{"compound": "Ga2Te3", "space_group": "Imm2, No. 44", "method": "DFT-HSE06", "calculated band gap [eV]": 0.99, "measured": "Ga2Te3 (defect zincblende, F-43m): band gap = 1.35 eV"}
{"compound": "PtBiSn6", "space_group": "R-3, No. 148", "method": "DFT (LDA)", "N(E) within ~0.2 eV of EF [states/eV per atom]": 0.477}